Simulation summary

According to Ziman's formula (on r²SCAN's electron-phonon coupling, with PBEsol's spin-orbit correction), Zr$_{4}$Ir (I4/m, no. 87) has a r2SCAN phonon-limited temperature coefficient of resistivity α at 300 K with any correction for spin-orbit coupling of 0.350 % per K.
According to DFT-r2SCAN, NiPdGe$_{2}$ (P2$_{1}$/m, no. 11) has a density of 8.74 g/cc, an E$_{hull}$ (compound itself excluded from the hull) of 16 meV per atom, a cohesive energy of 4.45 eV per atom and a density of states at the Fermi level of 0.35 per eV per atom.
According to DFT-r2SCAN, Au$_{2}$Al$_{3}$ (01$\bar{1}$1) (P$\bar{3}$m1, no. 164) has a surface energy per unit area of 0.79 J/m².
At the r²SCANh level, grossular (Ca$_{3}$Al$_{2}$Si$_{3}$O$_{12}$) shows a computed minimum direct energy gap of 6.85 eV, a density of 3.62 g/cc and an E$_{hull}$ (compound itself excluded from the hull) of -27 meV per atom. Experiment gives it a density of 3.53 g/cm³ (grossularite (garnet)).
According to DFT-PBEsol, Hf$_{3}$C$_{2}$N (Immm, no. 71) (wavelength: 555, thickness: 200) has a smallest eigenvalue of the plasma frequency tensor of 5.49 eV, a second-largest principal plasma energy ħω_p as a fraction of the largest of 0.95, a reflectivity at 555 nm of 29 %, a −Re(ε)/Im(ε) at a wavelength of 555 nm of 0.00, a perceptual lightness L* of 61 and an a* (CIE 1976 L*a*b*) of 0.00.
At the DFT-r2SCAN level, KVTeO$_{6}$ (P$\bar{3}$1c, no. 163) shows a formation enthalpy of -1.83 eV per atom.
At the DFT-r2SCAN level, Ho$_{3}$Fe$_{4}$Ge$_{4}$ (Immm, no. 71) (remark: 4f moments left out) shows a total magnetic moment per atom of 0.00 μ_B/atom.
According to DFT-HSE06, LiMgAlH6 (P321) has a computed minimum direct energy gap of 4.76 eV.